First-principles data

180°-twisted PtS2 bilayer with AbC AcB stacking, under a vertical pressure of 1 GPa, sites lettered from the bottom, anions in capitals; rev-vdW-DF2 with spin-orbit coupling (remark: not checked against measurements); mean electrostatic potential at the upper layer's atoms minus the lower's 117.1 mV
α-In2Se3 homobilayer in the AbBcA BaCcB configuration with both tetrahedrally coordinated sides at the outer surfaces, under a vertical pressure of 4 GPa, sites lettered from the bottom, anions in capitals; HSE06 on r2SCAN+rVV10 geometries (remark: not checked against measurements; a layer's own planes slip at some shifts, so it may keep its form only by symmetry); mean electrostatic potential at the upper layer's atoms minus the lower's 37.0 mV
180°-twisted ZrSe2 bilayer with AbC AcB stacking, under a vertical pressure of 2 GPa, sites lettered from the bottom, anions in capitals; rev-vdW-DF2 with spin-orbit coupling (remark: not checked against measurements); mean electrostatic potential at the upper layer's atoms minus the lower's 84.5 mV
180°-twisted HfS2 bilayer with AbC AcB stacking, under a vertical pressure of 1 GPa, sites lettered from the bottom, anions in capitals; HSE06 on r2SCAN+rVV10 geometries (remark: not checked against measurements); mean electrostatic potential at the upper layer's atoms minus the lower's 18.4 mV
Bernal-stacked bilayer BN in the parallel Ab Bc configuration, at +1% biaxial strain, sites lettered from the bottom, anions in capitals; HSE06 on r2SCAN+rVV10 geometries (remark: not checked against measurements); mean electrostatic potential at the upper layer's atoms minus the lower's 112.0 mV
parallel-aligned GaSe homobilayer with AbbA-BccB stacking order, sites lettered from the bottom, anions in capitals; rev-vdW-DF2 with spin-orbit coupling (remark: not checked against measurements); mean electrostatic potential at the upper layer's atoms minus the lower's -25.5 mV